Simulation summary

When an O vacancy near the interface of amorphous HfO2 on amorphous InGa3Zn2O8 (1.0 Å into the amorphous HfO2 from interface 1, total charge +1, reaction: H in the O vacancy → the vacancy + H on a nearby anion) is calculated with r2SCAN (remark: one path at one site in one model; not checked against measurements), the forward barrier is 2.50 eV.
When an O vacancy near the interface of the (001) face of monoclinic HfO2 on amorphous SiO2 (2.2 Å into the amorphous SiO2 from interface 1, total charge 0, reaction: among the atoms of Si-Si + a free H atom, a step that breaks Si-Si and Si-O and forms Si-H) is calculated with LC-ωPBE (remark: one path at one site in one model; not checked against measurements), the reaction energy (final less initial state) is -1.17 eV.
We ran r²SCAN-D4//ωB97X-D3(BJ) on the protolytic elimination of H2 from SiH2Cl2 + (CH3)3CNH2 to form SiHCl2NHC(CH3)3 in the gas phase (remark: the same calculation in ωB97M-V missed its lab check on activation energies) and found that its activation enthalpy at 298 K (from separated reactants, singlet path) is 113.7 kJ/mol.
We ran RPBE on r²SCAN geometries on Mg on Cu's site at the intrinsic stacking fault on (111) in Cu in Fm-3m (remark: not checked against measurements) and found that its segregation energy (on the site nearest the fault plane, negative if bound) is -0.036 eV.
When the gas-phase reaction TiCp2Me2 + H2 → TiCp2HMe + CH4 is calculated with transition-state theory on r²SCAN-D4//ωB97M-V (remark: not checked against measurements), the log10 of the rate per molecule in s⁻¹ under 100 Pa of the co-reactant (200 °C) is -6.2, the log10 of the rate per molecule in s⁻¹ under 100 Pa of the co-reactant (300 °C) is -4.6 and the log10 of the rate per molecule in s⁻¹ under 100 Pa of the co-reactant (400 °C) is -3.4.
We ran r2SCAN on an O atom (bonded to 3 In and 1 Zn; 3.66 Å from the defect) at an O vacancy holding one H (charge -1; as H on metal; the missing O was bonded to 2 In and 1 Ga; nearest metals Ga at 1.5 Å, In at 1.7 Å, In at 2.3 Å, Ga at 3.8 Å and In at 3.9 Å) in amorphous In-Ga-Zn oxide (In:Ga:Zn = 2:1:1) (remark: such values missed their lab check; a learned potential made the glass; metals trap two of the electrons, and in HSE06 such forms are almost never as stable as charge +1; the sign means little, as η is near 1) and found that its quadrupole coupling C_Q of ¹⁷O is -2.97 MHz and its field-gradient asymmetry η is 0.97.
We ran RPBE on a single Cu adatom on fcc Co(100) (remark: the same calculation in r2SCAN+rVV10 missed its lab check on metal adatoms) and found that its adsorption energy from the free atom (negative if bound) is -2.673 eV.
We ran r²SCAN ΔSCF on an O atom (neighbours In at 2.15 Å (which has 5 O), In at 2.15 Å (5 O), In at 2.18 Å (5 O), In at 2.41 Å (5 O)) in In2O3 with an amorphous structure (defect-free quenched configuration #2) (remark: not checked against measurements; a learned potential made the glass) and found that its core-level O 1s binding-energy shift (relative to its element's mean in the defect-free film) is 0.04 eV.